First-principles data

According to scalar-relativistic r2SCAN, an isolated pair of neutral F and Ba atoms (lowest electronic state found, relative to the separate atoms) (remark: not checked against measurements) has an interaction energy ΔE_int at 1.8 Å of -4.951 eV.

At the DFT-r2SCAN level, an H atom (neighbours In at 1.85 Å (which has 4 O), In at 2.04 Å (5 O); nearest O at 2.77 and 2.81 Å) at an O vacancy holding one H (charge -1; as H on metal; the missing O was bonded to 2 In and 1 Ga; nearest metals Ga at 1.9 Å, In at 2.0 Å, In at 2.2 Å, Zn at 3.3 Å and Zn at 3.4 Å) in low-density non-crystalline InGaZnO4 (mass density 4.75 g/cm³) (remark: such values missed their lab check, which had only other elements; a learned potential made the glass; the structure isn't a minimum in HSE06; metals trap two of the electrons, and in HSE06 such forms are almost never as stable as charge +1) shows a ²H C_Q of 0.052 MHz and an asymmetry parameter η of the electric field gradient tensor of 0.23.